alpha-alumina in R-3c, No. 167, substitutional Se on the O site, charge state 0, defect concentration 1×10²⁰ cm⁻³, orientational average by PBEsol (partly with r2SCAN force constants) + T-matrix and Boltzmann transport (remark: the same calculation in r2SCAN missed its lab check) => lattice thermal conductivity suppression (1 − κL/κL,0) at room temperature 29 %, defect contribution to the thermal resistivity at room temperature 11 m K/kW
diamond cubic silicon, substitutional Ti dopant, neutral, defect concentration 1 × 10²⁰ cm⁻³ by PBEsol (partly with r2SCAN force constants) + T-matrix and Boltzmann transport (remark: the same calculation in r2SCAN missed its lab check; from a small supercell, whose images affect the defect strongly) => lattice thermal conductivity suppression (1 − κL/κL,0) at room temperature 57 %, defect contribution to the thermal resistivity at room temperature 10 m K/kW
zinc-blende silicon carbide, substitutional Pb on the C site, neutral, defect concentration 1 × 10²⁰ cm⁻³ by HSE06 (partly with r2SCAN force constants) + T-matrix and Boltzmann transport (remark: the same calculation in r2SCAN missed its lab check) => lattice thermal conductivity suppression (1 − κL/κL,0) at room temperature 72 %, defect contribution to the thermal resistivity at room temperature 4.7 m K/kW
wurtzite aluminum nitride, substitutional Fe on the Al site, charge state 0, 5 unpaired spins, defect concentration 1e20 cm⁻³, isotropic average by PBEsol (partly with r2SCAN force constants) + T-matrix and Boltzmann transport (remark: the same calculation in r2SCAN missed its lab check; leaves out scattering by the defect's spin or reorientation) => lattice thermal conductivity suppression (1 − κL/κL,0) at room temperature 43 %, defect contribution to the thermal resistivity at room temperature 2.4 m K/kW
zinc-blende Ge₀.₅Si₀.₅, substitutional Mn on the Ge site, chemically ordered model, uncharged defects at 1E20/cm³, 3 unpaired e⁻ per defect by PBEsol (partly with r2SCAN force constants) + T-matrix and Boltzmann transport (remark: the same calculation in r2SCAN missed its lab check; leaves out scattering by the defect's spin or reorientation; rough, as its electronic state depends on the k-points; the real, disordered material conducts heat much less well) => lattice thermal conductivity suppression (1 − κL/κL,0) at room temperature 77 %, defect contribution to the thermal resistivity at room temperature 30 m K/kW
diamond (carbon), substitutional Cd dopant, q = +1, S = 3/2, without phonon–carrier scattering, n_def = 1×10²⁰ cm⁻³ by HSE06 (partly with r2SCAN force constants) + T-matrix and Boltzmann transport (remark: the same calculation in r2SCAN missed its lab check on dopants that give free carriers; leaves out scattering by the defect's spin or reorientation; from a small supercell, whose images affect the defect strongly) => lattice thermal conductivity suppression (1 − κL/κL,0) at room temperature 79 %, defect contribution to the thermal resistivity at room temperature 1.5 m K/kW
ZnInGaO₄ (indium gallium zinc oxide) in R3m, No. 160, substitutional Mg on the Ga site, orientationally averaged, ordered configuration, 1×10²⁰ cm⁻³ defects in the -1 charge state, without scattering by free carriers by PBEsol (partly with r2SCAN force constants) + T-matrix and Boltzmann transport (remark: the same calculation in r2SCAN missed its lab check on dopants that give free carriers; the defect's scattering is probably a little low; the real, disordered material conducts heat much less well; probably a little high, from the phonon mesh) => lattice thermal conductivity suppression (1 − κL/κL,0) at room temperature 4.0 %, defect contribution to the thermal resistivity at room temperature 1.8 m K/kW
wurtzite indium nitride, substitutional Zn on the In site, direction-averaged, q = -1, n_def = 1e20 cm⁻³, carrier-phonon scattering not included by r2SCAN + T-matrix and Boltzmann transport (remark: this method missed its lab check on dopants that give free carriers; the defect's scattering is probably a little low) => lattice thermal conductivity suppression (1 − κL/κL,0) at room temperature 26 %, defect contribution to the thermal resistivity at room temperature 3.0 m K/kW